DFT results

Q: What does DFT (r2SCAN) give for the Co_Cu-B_i pair in cubic copper (Fm-3m) (separated by 1.83 Å, 4 host atoms adjacent to both, 5 Cu around B, 108-site supercell)?
A: The minimum B-Cu distance is 1.95 Å.